formula, space group, method, net moment [μB/atom]
CoCN2, P63/mmc, r2SCAN+U, 0.0
Ga2SnO4, P-62c, HSE06 hybrid DFT, 0.0
BaPtSn3, "Cmmm, orthorhombic", r2SCAN+rVV10, 0.0
Bi3Sb, R-3m, r2SCAN+rVV10, 0.0